| compound | system | functional | remark | result |
|---|---|---|---|---|
| bare W(110) slab | reaction Mo(CO)6 → Mo(CO)5* + CO* at a full inhibitor layer of 2,2,6,6-tetramethyl-3,5-heptanedione (enol) (bound by Hthd → C11H19O2* + ½ H2; 1.3 per nm²), supercell area 1.48 nm², p_gas = 10 Pa | transition-state theory on rev-vdW-DF2//r2SCAN+rVV10 | not checked against measurements; from a constrained structure, not a true saddle; the rate leaves out the wait in a deeper state, so may be far too fast; the top may be a constrained point on the way into the layer; with estimated vibrations | base-10 logarithm of the reverse rate coefficient in s⁻¹ at 250 °C -26.0; log10 of the reactive sticking coefficient at 250 °C -15.2 |
| (111)-oriented TiN terminated by a full monolayer of NH instead of the next plane of nitrogen | reaction N-H* + RuO4 → N-RuO3(OH)*, supercell area 0.93 nm², p_gas = 10 Pa | transition-state theory on r2SCAN+rVV10 | this method missed its lab check on sticking probabilities; a structure isn't fully relaxed; other bonds change too | base-10 logarithm of the reverse rate coefficient in s⁻¹ at 250 °C 3.7 |
| bare Ru(0001) slab | reaction HfCp(NMe2)3 → C11H22HfN3* + H* (by C-H scission; HfCp(NMe2)3 = (cyclopentadienyl)tris(dimethylamido)hafnium) at a full inhibitor layer of ethanethiol (bound by EtSH → C2H5S* + ½ H2; 6.3 per nm²), less one molecule per cell,, supercell area 1.57 nm², p_gas = 10 Pa | transition-state theory on optB88-vdW//r2SCAN+rVV10 | not checked against measurements; an unconfirmed saddle; other bonds change too; the inhibitors move aside, over an unknown barrier; with estimated vibrations | base-10 logarithm of the reverse rate coefficient in s⁻¹ at 250 °C 7.5 |
| amorphous HfO2 with 6.7 OH per nm² | reaction [C2H3O2]* + HfCl4 → Cl* + [C2H3O2]HfCl3* at a full inhibitor layer of acetic acid (bound by AcOH + OH* → C2H3O2* + H2O; 6.7 per nm²), less one molecule per cell,, 1.19 nm² cell, gas at 10 Pa | transition-state theory on rev-vdW-DF2//r2SCAN+rVV10 | not checked against measurements; an unconfirmed saddle; in the adsorbed product the ligand only bridges to the surface; one patch of a glass that a learned potential made; with estimated vibrations | base-10 logarithm of the reverse rate coefficient in s⁻¹ at 250 °C 2.4 |
| bare Mo(110) slab | reaction Mo(PhEt)2 → C16H19Mo* + H* (by C-H scission; Mo(PhEt)2 = bis(ethylbenzene)molybdenum) at a full inhibitor layer of trimethoxy(propyl)silane (bound by Si(nPr)(OMe)3 → SiC5H13O2* + CH2O* + ½ H2; 2.0 per nm²), less one molecule per cell,, supercell area 1.54 nm², p_gas = 10 Pa | transition-state theory on rev-vdW-DF2//r2SCAN+rVV10 | not checked against measurements; from a constrained structure, not a true saddle; with estimated vibrations | base-10 logarithm of the reverse rate coefficient in s⁻¹ at 250 °C 3.0; log10 of the reactive sticking coefficient at 250 °C 0.0 |
| amorphous Si3N4 with 4.3 NH2 and 4.3 NH per 100 Å² of surface | reaction N-H* + SiH2I2 → N-SiH2I* + HI, supercell area 1.16 nm², p_gas = 10 Pa | transition-state theory on optB88-vdW//r2SCAN+rVV10 | r2SCAN+rVV10 missed its lab check on sticking probabilities; its edge-sharing tetrahedra may be unusually reactive; one patch of a glass that a learned potential made; the adsorbed by-product has given its proton to another atom; the slab has a lower form | base-10 logarithm of the reverse rate coefficient in s⁻¹ at 250 °C 3.5 |
| dehydrated a-SiO2 (1.4 free OH nm⁻², strained and exposed Si) | reaction HfCp(NMe2)3 → Hf(C5H5)(NMe2)2* + NMe2* (opening one of the surface's Si-O bonds; HfCp(NMe2)3 = (cyclopentadienyl)tris(dimethylamido)hafnium), supercell area 1.45 nm², p_gas = 10 Pa | transition-state theory on rev-vdW-DF2//r2SCAN+rVV10 | this method missed its lab check on sticking probabilities; a lower path may exist; an unconfirmed saddle; one patch of a glass that a learned potential made; the slab has a lower form; with estimated vibrations | base-10 logarithm of the reverse rate coefficient in s⁻¹ at 250 °C -1.0; log10 of the reactive sticking coefficient at 250 °C 0.0 |
| amorphous Al2O3 with 7.2 OH/nm² | reaction O-H* + Hf(MeCp)2Me2 → O-Hf(MeCp)2Me* + CH4 (Hf(MeCp)2Me2 = dimethylbis(methylcyclopentadienyl)hafnium), supercell area 2.22 nm², p_gas = 10 Pa | transition-state theory on optB88-vdW//r2SCAN+rVV10 | r2SCAN+rVV10 missed its lab check on sticking probabilities; one patch of a glass that a learned potential made; the slab has a lower form | base-10 logarithm of the reverse rate coefficient in s⁻¹ at 250 °C -9.4; log10 of the reactive sticking coefficient at 250 °C 0.0 |